Task: estimate the PW91 result for HfZr3O8 in P-4m2 (+0.8% biaxial strain in the (001) plane).
Answer: energy relative to the unstrained cell 2.459 meV/atom and mean in-plane stress, positive in tension 4.230 GPa

Q: What does PET-OMat-S (machine-learned potential) give for Na2LiCo3O6 in No. 12 (under biaxial strain of +3% in the (001) plane)?
A: The energy relative to the unstrained cell is 11.34 meV/atom and the mean in-plane stress, positive in tension is 6.399 GPa.